Simulation summary

Task: estimate the r2SCAN result for InMg2LiS4 (P2/m).
Answer: net magnetization 0.0 Bohr magnetons per atom

Q: What does r2SCAN give for TaLaO4 (Pca21)?
A: The net magnetization is 0.0 Bohr magnetons per atom.

Q: What does r2SCAN give for W2N3 (P-62m)?
A: The net magnetization is 0.0 Bohr magnetons per atom.

Q: What does r2SCAN give for GaZnLu2GeAsO2 (R3m)?
A: The theoretical density is 8.14 g/cm3, the ΔE vs. competing phases is 117 meV atom⁻¹ and the cohesive energy Ec is 4.99 eV/atom.

Task: estimate the r2SCAN+U result for beta-TiBa2O4 (temperature: 300).
Answer: r²SCAN+U Boltzmann transport lattice thermal conductivity κ_lat along [001] at 300 K 1.09 W/m-K

Task: estimate the r2SCAN result for the (101) surface of TcRuB4 (Pmmn).
Answer: work function Φ 4.8 eV

Task: estimate the r2SCAN+rVV10 result for Al2KGeAs (101) (P2/m).
Answer: specific surface energy 0.6 J m-2

Task: estimate the r2SCAN+rVV10 result for KRbTe2 (Pbam).
Answer: theoretical density 4.26 g/cm3, ΔE vs. competing phases 31 meV atom⁻¹ and cohesive energy Ec 2.68 eV/atom